Computed values

Ag9InBi2 (P-6m2) by PET-OMAD-S (machine-learned potential) → lowest Γ-point phonon frequency excluding acoustic modes (imaginary reported as negative) 10.69 cm^-1